Computed values

formula  symmetry  system  theory  remark  lowest optical phonon at the zone centre (negative if imaginary) [cm⁻¹]
Fe3GaC2  P63/mmc  -  PBEsol  -  55.00
PtZr8  I4/mmm  -  PET-MAD-S 1.6 (machine-learned potential)  -  -41.96
CuNi2Sn  P4/mmm  -  PET-OMat-S (machine-learned potential)  -  128.3
CoRu2Si  F-43m  -  PBEsol  -  174.5
Co2FePt2  Imm2  -  EAM (force field)  -  67.80
C4HAs5  P2_1/c  -  PET-OMAD-S+D3(BJ) (machine-learned potential)  -  45.26
RuCo4Cu4  I4/mmm  -  SevenNet-l3i5 (machine-learned potential)  -  134.0
C2H2N6O4  P2_1/c  6 GPa  HSE06+D3(BJ)  -  49.54
ordered Hf0.8Ti0.2C  R-3m  -  PET-OMat-S (machine-learned potential)  -  80.84
HfIn3Rh8  P3m1  -  PET-MAD-S 1.6 (machine-learned potential)  -  -113.2
Se5TaV  P-1  -  PET-OMAD-S (machine-learned potential)  -  61.44
SrNiPt3S5O3  Cm  -  PET-OMat-S (machine-learned potential)  -  68.70
LaAs2O4I  P4/mmm  -  MACE-MPA-0 (machine-learned potential)  -  -259.2
TaV4Mo  Cmmm  -  PET-OMat-S (machine-learned potential)  -  129.6
V4Ni3  P6/mmm  -  PBEsol  -  154.5
Ir2RhTe8  P-1  -  PET-OMAD-S (machine-learned potential)  -  66.01
BiO3Ti  Pm-3m  -  SevenNet-0 (machine-learned potential)  -  -143.7
AlGaS3  Pmm2  -  PET-OMAD-S (machine-learned potential)  -  33.66
Hg2CdSTe2  I-4m2  -  PET-MAD-S 1.6 (machine-learned potential)  -  15.17
B2Cr2Pt  Immm  -  MACE-MPA-0 (machine-learned potential)  not the ground state  178.1
CdN2W  P6_3/mmc  -  PBEsol  -  29.95
FeMoO6Pb2  I4/m  -  MACE-MPA-0 (machine-learned potential)  -  -67.90
HgMgS3Zn  P3m1  -  PET-OMAD-S+D3(BJ) (machine-learned potential)  -  34.42
Mg4S2I3Br  Cm  -  HSE06+D3(BJ)  -  54.76
Hg3NiTi8  P4/mmm  -  PBEsol  -  36.48
Au3Mo  R-3m  -  EAM (force field)  -  35.10
Pd5Pt6Si  Cmmm  -  PET-OMat-S (machine-learned potential)  -  65.56
Al4Mo3  I4/mmm  -  PET-OMAD-S (machine-learned potential)  -  118.4
tetrataenite (FeNi)  -  -  MEAM (force field)  -  158.0
CaGe2O7Ti  C2  -  rigid-ion Morse (force field)  -  -53.39
Co4Cu5Ni  Cm  -  EAM (force field)  -  81.43
AlCu2Pd4Y  R-3m  -  PET-OMAD-S (machine-learned potential)  -  76.81